DFT results

Si0.5Ge0.5(100)-2×1:H (one per dimer atom) + O (3.3 per nm²), recoil ejection of SiO2 from the surface, SiO2 (bridging ligands included) kicked normal to and out of the surface, 1 Si-Ge, 1 Si-O and 2 O-Si bonds to the surface, Si lying 2.69 Å below the top atom, 1.22 nm² lateral cell, 0 K by r2SCAN molecular dynamics (remark: not checked against measurements) -> outward kinetic energy left to the SiO once it has escaped (estimated after a recoil of 16.15 eV) 0.32 eV, outward kinetic energy left to the SiO once it has escaped (estimated after a recoil of 18.92 eV) 4.62 eV